Task: estimate the DFT (r2SCAN) result for Ni₂GeSi [Pmc2₁, No. 26].
Answer: N(E) within ~0.2 eV of EF 0.287 states/eV per atom

Q: What does PW91 give for a slab model of the (111) surface of silver (t ≈ 12 Å, outermost Ag atoms replaced with Al)?
A: The N(E) within ~0.2 eV of EF is 0.338 states/eV per atom.

Task: estimate the WC result for Cu₂Al₅ [P-1, No. 2].
Answer: N(E) within ~0.2 eV of EF 0.324 states/eV per atom

Task: estimate the PBE+D3(BJ) result for a free-standing 2D crystal of SbGaSe₂Te [C2/m, No. 12] (1-layer).
Answer: N(E) within ~0.2 eV of EF 0.313 states/eV per atom

Q: What does DFT-PBEsol give for the FeB-type manganese monoboride (001) surface (6.1 Å slab)?
A: The N(E) within ~0.2 eV of EF is 0.766 states/eV per atom, the spin polarization near the Fermi level is 27.15 % and the highest spin moment of any atom is 2.211 Bohr magnetons.

Task: estimate the PBE+SOC result for the HfIr₃ (111) surface [Pm-3m, No. 221] (9.1 Å slab).
Answer: N(E) within ~0.2 eV of EF 1.031 states/eV per atom

Task: estimate the DFT (LDA) result for the NiAl₄ (10-11) surface [R-3m, No. 166] (7.3 Å slab).
Answer: N(E) within ~0.2 eV of EF 0.467 states/eV per atom

Task: estimate the DFT-PBEsol result for a slab model of the (11-20) surface of yttrium diboride (t ≈ 12 Å, outermost Y atoms replaced with Sc).
Answer: N(E) within ~0.2 eV of EF 0.358 states/eV per atom

Q: What does DFT-PBE give for the CoAuSi₂ (110) surface [Pmc2₁, No. 26] (9.0 Å slab)?
A: The N(E) within ~0.2 eV of EF is 0.389 states/eV per atom.

Q: What does DFT-PBEsol give for a slab model of the (110) surface of RhPd (thickness ≈ 8 Å, indexed as {100} in the underlying cubic cell, Fe substituted for the outermost Pd)?
A: The N(E) within ~0.2 eV of EF is 1.370 states/eV per atom, the spin polarization near the Fermi level is 17.08 % and the highest spin moment of any atom is 3.108 Bohr magnetons.

Q: What does LDA (VWN) give for the (001) surface of WMo2 [Fmmm] (6.7 Å film)?
A: The N(E) within ~0.2 eV of EF is 0.975 states/eV per atom.

Task: estimate the DFT (LDA) result for Ni2PAs [P-6m2].
Answer: N(E) within ~0.2 eV of EF 0.488 states/eV per atom and mean carrier speed at the Fermi energy 5.607 10⁵ m/s

Task: estimate the r2SCAN+rVV10 result for a free-standing 2D crystal of HfSeTe [Cm, No. 8] (1-layer).
Answer: N(E) within ~0.2 eV of EF 0.117 states/eV per atom

Q: What does MS2 give for the BaSn (100) surface [Cmcm, No. 63] (8.1 Å slab)?
A: The N(E) within ~0.2 eV of EF is 1.089 states/eV per atom.

Q: What does DFT-PBEsol give for a slab model of the (100) surface of SnGeSiN₄ (thickness ≈ 14 Å, indices referred to the ordered cell, Pb substituted for the outermost Sn)?
A: The N(E) within ~0.2 eV of EF is 0.441 states/eV per atom.

Task: estimate the r2SCAN+rVV10 result for a free-standing 2D crystal of TiSn₂Se₆ [C2/m, No. 12] (2-layer-thick film).
Answer: N(E) within ~0.2 eV of EF 0.150 states/eV per atom

Task: estimate the DFT-PBEsol result for a slab model of the (001) surface of hafnium monosilicide (t ≈ 8 Å, outermost Hf atoms replaced with Pt).
Answer: N(E) within ~0.2 eV of EF 0.714 states/eV per atom

Task: estimate the rSCAN result for hcp iridium [P6₃/mmc, No. 194].
Answer: N(E) within ~0.2 eV of EF 1.158 states/eV per atom

Q: What does DFT-PBEsol give for the PbGe (11-20) surface [P3m1, No. 156] (7.8 Å slab)?
A: The N(E) within ~0.2 eV of EF is 0.432 states/eV per atom.

Q: What does DFT (LDA) give for a sheet of SnMoS4 [C2/m] (1 layer)?
A: The N(E) within ~0.2 eV of EF is 0.361 states/eV per atom.

Q: What does DFT-PBE give for the SrPtIn₂ (001) surface [Cmcm, No. 63] (8.0 Å slab) (remark: doubtful)?
A: The N(E) within ~0.2 eV of EF is 0.800 states/eV per atom.

Task: estimate the DFT-PBE result for the (10-10) surface of RhCo2 [P-3m1] (6.8 Å film).
Answer: N(E) within ~0.2 eV of EF 1.362 states/eV per atom, spin polarization near the Fermi level -44.91 % and highest spin moment of any atom 1.961 Bohr magnetons

Task: estimate the DFT-PBEsol result for the C11b niobium disilicide (001) surface (16.4 Å slab).
Answer: N(E) within ~0.2 eV of EF 0.325 states/eV per atom

Task: estimate the DFT (r2SCAN) result for the trigonal barium disilicide (11-20) surface [P-3m1, No. 164] (6.1 Å slab).
Answer: N(E) within ~0.2 eV of EF 0.522 states/eV per atom

Q: What does DFT (r2SCAN) give for the (110) surface of V3GeN [Cmcm] (5.7 Å film)?
A: The N(E) within ~0.2 eV of EF is 0.698 states/eV per atom.

Task: estimate the RPBE result for the ZrNiGe₂ (100) surface [Pmn2₁, No. 31] (3.9 Å slab).
Answer: N(E) within ~0.2 eV of EF 0.592 states/eV per atom

Q: What does DFT-PBEsol give for Ni₂Cu₅ [C2/m, No. 12]?
A: The N(E) within ~0.2 eV of EF is 0.519 states/eV per atom.

Q: What does DFT-PBEsol give for a free-standing 2D crystal of hafnium tritelluride [P2₁/m, No. 11] (3-layer-thick film)?
A: The N(E) within ~0.2 eV of EF is 0.331 states/eV per atom.

Task: estimate the DFT-PBE result for the CoCuSn₂ (10-10) surface [P-3m1, No. 164] (13.8 Å slab).
Answer: N(E) within ~0.2 eV of EF 0.688 states/eV per atom

Task: estimate the DFT-PBEsol result for the WGeSi (110) surface [P4/mmm, No. 123] (9.2 Å slab) (remark: doubtful).
Answer: N(E) within ~0.2 eV of EF 0.518 states/eV per atom

Task: estimate the DFT-PBE result for the (110) surface of B2 ScRu [Pm-3m] (9.1 Å film).
Answer: N(E) within ~0.2 eV of EF 0.987 states/eV per atom

Task: estimate the DFT-PBE result for Fe₂PtNi [Pmmm, No. 47].
Answer: N(E) within ~0.2 eV of EF 0.640 states/eV per atom, mean carrier speed at the Fermi energy 4.066 10⁵ m/s, spin polarization near the Fermi level -48.88 % and highest spin moment of any atom 2.778 Bohr magnetons